Calculated properties

the step Rh(1,5-COD)(Cp)* ⟶ Rh(cyclo[CCH2CH2CHCHCH2CH2CH])(Cp)* + H* on the (100) surface of Rh (cod: 1,5-cyclooctadiene) was studied in optB88-vdW//rev-vdW-DF2 (remark: this method puts whole depositions too far uphill; an adsorbate's ring lies on the surface, and has nearly left its metal), where its reaction energy relative to isolated adsorbed species, without coadsorbate interactions equals -1.94 eV.
the reaction CHCHNH* → CHCHN* + H* on Ni/Si-terminated NiSi(010) (axes b < a < c) was studied in RPBE//rev-vdW-DF2 (remark: not checked against measurements), where its reaction energy relative to isolated adsorbed species, without coadsorbate interactions equals 0.35 eV.
Within r²SCAN+rVV10//rev-vdW-DF2, the reaction Hf(NH2)F4* → Hf(NH2)F3* + F* on Hf/N-terminated HfN(100) (remark: this method puts whole depositions too far uphill) is found to have a reaction energy relative to isolated adsorbed species, without coadsorbate interactions of 0.55 eV.
the reaction C2H5* → C2H4* + H* on Al/Cu-terminated η2-CuAl(001) (axes b < c < a) was studied in rev-vdW-DF2 (remark: not checked against measurements), where its reaction energy relative to isolated adsorbed species, without coadsorbate interactions equals 0.14 eV.